Computed values

Formula & Case & Method & Remark & Result \\
\hline
bare W(110) & bis(tert-butylimido)bis(dimethylamido)molybdenum adsorbed on a full inhibitor layer of ethanol (bound by EtOH → C2H5O* + ½ H2; 6.7 per nm²), 1.48 nm² cell, gas at 10 Pa & transition-state theory on optB88-vdW//r²SCAN+rVV10 & not checked against measurements; with estimated vibrations & common logarithm of the fraction of sites occupied by the intact molecule at equilibrium at 250 °C, disregarding reactions -6.4 \\
a-Al2O3 with an OH site density of 7.2 sites/nm² & MoF6 adsorbed on a full inhibitor layer of butylphosphonic acid (bound by BuPO3H2 + OH* → PC4H10O3* + H2O; 5.4 per nm²), 1.11 nm² supercell, gas pressure 10 Pa & transition-state theory on HSE06-D3(BJ)//r²SCAN+rVV10 & not checked against measurements; one patch of a glass that a learned potential made; the reference layer relaxed to a lower form; the slab has a lower form; with estimated vibrations & common logarithm of the fraction of sites occupied by the intact molecule at equilibrium at 400 °C, disregarding reactions -9.5 \\
clean Cu(111) surface & HfCl4 adsorbed on a full inhibitor layer of benzenethiol (bound by PhSH → C6H5S* + ½ H2; 5.4 per nm²), 1.48 nm² supercell, gas pressure 10 Pa & transition-state theory on optB88-vdW//r²SCAN+rVV10 & not checked against measurements; with estimated vibrations & common logarithm of the fraction of sites occupied by the intact molecule at equilibrium at 250 °C, disregarding reactions -8.8 \\
methylated amorphous SiO2 (a model of SiOCH), with 2.8 Si-CH3 and 1.4 OH per nm² & (ethylcyclopentadienyl)(pyrrolyl)ruthenium adsorbed on a full inhibitor layer of (dimethylamino)trimethylsilane (bound by SiMe3(NMe2) + H* → SiC3H9* + C2H7N; 0.7 per nm²), 1.45 nm² cell, gas at 10 Pa & transition-state theory on HSE06-D3(BJ)//r²SCAN+rVV10 & not checked against measurements; one patch of a glass that a learned potential made; the slab may have a lower form; with estimated vibrations & common logarithm of the fraction of sites occupied by the intact molecule at equilibrium at 250 °C, disregarding reactions -7.7 \\
clean Mo(110) surface & MoO2Cl2 adsorbed on a full inhibitor layer of hexamethyldisilazane (bound by SiMe3(NHSiMe3) → SiC3H10N* + SiC3H9*; 1.3 per nm²), 1.54 nm² supercell, gas pressure 10 Pa & transition-state theory on optB88-vdW//r²SCAN+rVV10 & not checked against measurements; the adsorbed precursor is ionized, so this holds only at about one per cell; with estimated vibrations & common logarithm of the fraction of sites occupied by the intact molecule at equilibrium at 400 °C, disregarding reactions -8.4 \\
amorphous Si3N4 with 4.3 NH2 and 4.3 NH per 100 Å² of surface & MoO2Cl2 adsorbed on a full inhibitor layer of 2,2,6,6-tetramethyl-3,5-heptanedione (enol) (bound by Hthd + NH2* → C11H19O2* + NH3; 1.7 per nm²), 1.16 nm² supercell, gas pressure 10 Pa & transition-state theory on r²SCAN+rVV10 & not checked against measurements; one patch of a glass that a learned potential made; the slab has a lower form; with estimated vibrations & common logarithm of the fraction of sites occupied by the intact molecule at equilibrium at 400 °C, disregarding reactions -10.3 \\
bare TiN(100) & RuO4 adsorbed on a full inhibitor layer of CF3COOH (bound by CF3COOH → C2O2F3* + ½ H2; 5.6 per nm²), 1.78 nm² cell, gas at 10 Pa & transition-state theory on optB88-vdW//r²SCAN+rVV10 & not checked against measurements; its electronic state is in doubt; with estimated vibrations & common logarithm of the fraction of sites occupied by the intact molecule at equilibrium at 250 °C, disregarding reactions -9.3 \\
clean Ru(0001) surface & (cyclopentadienyl)tris(dimethylamido)hafnium adsorbed on a full inhibitor layer of iodoethane (bound by EtI → C2H4* + I* + ½ H2; 2.5 per nm²), 1.57 nm² supercell, gas pressure 10 Pa & transition-state theory on optB88-vdW//r²SCAN+rVV10 & not checked against measurements; with estimated vibrations & common logarithm of the fraction of sites occupied by the intact molecule at equilibrium at 250 °C, disregarding reactions -6.5 \\